DFT results

Crystal; Space group; Method; Calculated Eg [eV]
Zn2Ag4Si2Se3S5; P1; SCAN; 1.4